Computed values

Crystal, Space group, Case, Functional, Result
orthorhombic CdAg2GeSeTe3, "Aem2, no. 39", "Cm chemical order, 42% hetero-pairs", PET-OMat-S (machine-learned potential), polycrystalline shear modulus in the Voigt-Reuss-Hill approximation 13.49 GPa; Hill Young's modulus E_H 36.32 GPa; highest zone-center phonon frequency of the computed cell 226.6 cm^-1; energy relative to the Cm ordering with 50% unlike pairs 0.756 meV/atom; Poisson's ratio (Voigt–Reuss–Hill average) 0.346; polycrystalline longitudinal elastic wave velocity v_l 3.184 km s⁻¹
CaCo2Sn7, I4/mmm, -, MACE-MPA-0 (machine-learned potential), polycrystalline shear modulus in the Voigt-Reuss-Hill approximation 25.48 GPa; Hill Young's modulus E_H 67.76 GPa; elastic stiffness constant C11 102.5 GPa; elastic stiffness constant C12 55.92 GPa; elastic stiffness constant C13 42.39 GPa; elastic stiffness constant C33 110.2 GPa
CsAgC2, P42/mmc, -, DFT-PBEsol, polycrystalline shear modulus in the Voigt-Reuss-Hill approximation 11.13 GPa; Hill Young's modulus E_H 29.07 GPa; elastic stiffness constant C11 143.2 GPa; elastic stiffness constant C12 4.62 GPa; elastic stiffness constant C13 6.95 GPa
Mg4S2I3Br, Cm, on the lattice of Mg4Se2I3Br, PET-OMat-S+D3(BJ) (machine-learned potential), polycrystalline shear modulus in the Voigt-Reuss-Hill approximation 9.64 GPa; Hill Young's modulus E_H 23.77 GPa; Poisson's ratio (Voigt–Reuss–Hill average) 0.233
cubic CoMoSi, "F-43m, no. 216", -, PET-OMat-S (machine-learned potential), polycrystalline shear modulus in the Voigt-Reuss-Hill approximation 66.33 GPa; Hill Young's modulus E_H 176.9 GPa; total energy with respect to the Pnma structure 296.7 meV/atom; Poisson's ratio (Voigt–Reuss–Hill average) 0.333; polycrystalline longitudinal elastic wave velocity v_l 6.101 km s⁻¹; transverse wave speed c_T in a polycrystalline solid 3.051 km s⁻¹
TaB12, Fm-3m, -, PET-OMat-S (machine-learned potential), polycrystalline shear modulus in the Voigt-Reuss-Hill approximation 183.3 GPa; Hill Young's modulus E_H 440.1 GPa; elastic stiffness constant C11 399.8 GPa; elastic stiffness constant C12 167.5 GPa; elastic stiffness constant C44 248.9 GPa; Poisson's ratio (Voigt–Reuss–Hill average) 0.201
triclinic GaCuCl3Br, "P1, no. 1", -, DFT-r2SCAN, polycrystalline shear modulus in the Voigt-Reuss-Hill approximation 7.36 GPa; Hill Young's modulus E_H 17.93 GPa; Poisson's ratio (Voigt–Reuss–Hill average) 0.218; polycrystalline longitudinal elastic wave velocity v_l 2.466 km s⁻¹; transverse wave speed c_T in a polycrystalline solid 1.480 km s⁻¹
trigonal Sn5Ge4Si3, "P3m1, no. 156", -, PET-OMat-S (machine-learned potential), polycrystalline shear modulus in the Voigt-Reuss-Hill approximation 28.08 GPa; Hill Young's modulus E_H 70.56 GPa; elastic stiffness constant C11 84.73 GPa; elastic stiffness constant C12 28.85 GPa; elastic stiffness constant C13 25.89 GPa; elastic stiffness constant C33 105.2 GPa